| compound | system | theory | remark | ¹⁷O NMR quadrupolar coupling parameter C_Q [MHz] | quadrupole asymmetry parameter η |
|---|---|---|---|---|---|
| amorphous InGaZnO4 | O atom (bonded to 1 In, 1 Ga and 1 Zn; 3.67 Å from the defect) at an O vacancy (charge +2; the missing O was bonded to 2 In, 1 Ga and 1 Zn; nearest metals Ga at 2.2 Å, Zn at 2.4 Å, In at 2.4 Å, In at 3.0 Å and Zn at 3.4 Å) | r2SCAN | such values missed their lab check; a learned potential made the glass; the sign means little, as η is near 1 | -4.75 | 0.93 |